Computed values

LDA gives Ta3NbW2Ag2 (space group Pmm2) (at 3 GPa) a density of states N(E) averaged over approximately EF ± 0.2 eV of 0.833 states/eV per atom.

PET-OMat-S (machine-learned potential) predicts that HfFe₄Zr (space group F4̄3m, cubic) (+1% [001] uniaxial strain) has a cell volume per atom of 14.3 Å3/atom.

PBEsol gives FeNi4Zn2Sn (space group P4/mmm) (on the lattice of FeIr4Zn2Sn) a density of states N(E) averaged over approximately EF ± 0.2 eV of 0.882 states/eV per atom, a spin polarization near EF of -39.58 %, a largest on-site spin moment of 2.988 μ_B, an E_MAE (easy axis > 0) of 0.023 meV atom⁻¹, a volumetric magnetocrystalline anisotropy Kmc (positive for easy axis, negative for easy plane) of 0.256 MJ/m³ and an atomic orbital magnetic moment (most magnetic element) of 0.075 μ_B.

r2SCAN gives y-Y₂Si₂O₇ (under +4.5% shear between [001] and [010]) (remark: doubtful) a directional harmonic mean hole mass ⟨1/mh*⟩⁻¹ of 4.596 mₑ.

PET-OMat-S (machine-learned potential) gives Sr₂LuInTe₄ (space group P2/m, monoclinic) an enthalpy of formation of -1.27 eV per atom.

MACE-MPA-0 (machine-learned potential) predicts that Ga₃Al₅N₇As (space group R3m, rhombohedral) has a cell volume per atom of 12.2 Å3/atom.

PET-OMAD-S (machine-learned potential) gives La₃Rh₄Ge₄ (space group Immm, orthorhombic) (+1.5% (001) biaxial strain) a cell volume per atom of 20.1 Å3/atom.

PET-OMAD-S (machine-learned potential) gives SrPdGe3 (space group I4mm) a cell volume per atom of 20.2 Å3/atom.

PBEsol+DMFT predicts that Fe₆PtNi (space group Fm3̄m, cubic) has a largest paramagnetic-state d-shell local moment at long times of 1.774 μ_B, a largest equal-time local magnetic moment of any d shell of 2.384 μ_B and a mass enhancement factor of 4.063.

r2SCAN gives a sheet of HfSn₂S₆ an enthalpy of formation of -0.89 eV per atom.

PET-OMat-S (machine-learned potential) predicts that AgCu₂O₄ (space group Imma, orthorhombic) (-1.5% biaxial strain in (010), no Poisson relaxation) has a ΔE vs. the undeformed cell of 3.258 meV atom⁻¹ and an average in-plane stress (tensile positive) of -2.669 GPa.

MACE-MPA-0 (machine-learned potential) predicts that Nb3Mo2Al (space group P4/mmm) has an elastic modulus C44 of 41.24 GPa, a Hill-averaged Poisson ratio of 0.353, a polycrystalline longitudinal elastic wave velocity vl of 5.690 km/s, a shear sound speed (polycrystalline) of 2.715 km/s and an elastic-constant Debye temperature TD of 354.6 K.

rev-vdW-DF2 gives HfSn₄Se₁₀ (space group P3̄m1, trigonal) a cell volume per atom of 26.1 Å3/atom.

HSE06 predicts that HfAu₄Cd (space group C2/m, monoclinic) has a computed band gap of 0.00 eV.

HSE06 predicts that CsBrF₆ (space group R3̄m, rhombohedral) (-1.5% [0001] uniaxial strain) has a lattice parameter along the a axis of 5.887 Å, a lattice constant c of 15.81 Å, a density ρ of 3.432 g/cm³, a mean NN distance of 2.047 Å, a shortest center-to-vertex distance in the Cs coordination polyhedron of 3.335 Å and a longest Cs–X distance (X = first-shell neighbor) of 3.335 Å.

r²SCAN+SOC predicts that MgHf₂Pt₄Zn (space group R3̄m, rhombohedral) has a density of states N(E) averaged over approximately EF ± 0.2 eV of 0.461 states/eV per atom.

WC gives MgZn₄SSe₄ (space group R3m, rhombohedral) a computed smallest valence-to-conduction band gap at the same k-point of 1.553 eV.

GAM gives Ag₂UF₆ (space group P6̄2m, hexagonal) (remark: without LO-TO splitting) an ω_max(Γ) of 424 cm^-1.

r2SCAN predicts that Ti₄FeAu₃ (space group P4/mmm, tetragonal) (+1.5% biaxial strain in (110), no Poisson relaxation) has a density of states N(E) averaged over approximately EF ± 0.2 eV of 1.082 states/eV per atom and an average in-plane stress (tensile positive) of 5.013 GPa.

r2SCAN gives AgZn₂GaO₄ (space group Ama2, orthorhombic) an energy relative to the I4̄2m ordering of 46.38 meV atom⁻¹.

PBEsol gives Nb₄InGaC₂ (space group P6̄m2, hexagonal) a computed band gap of 0.00 eV.

SevenNet-l3i5 (machine-learned potential) predicts that Co₂NiSn (space group P4/mmm, tetragonal) has a cell volume per atom of 13.1 Å3/atom.

vdW-DF-cx predicts that CdSn₃Zn₂O₆ (space group Cmm2, orthorhombic) has a density of states N(E) averaged over approximately EF ± 0.4 eV of 0.152 states/eV per atom.

optB86b-vdW+SOC predicts that HfTiFe₄ (space group P3̄m1, trigonal) (remark: doubtful) has a net magnetization of 0.97 μ_B/atom.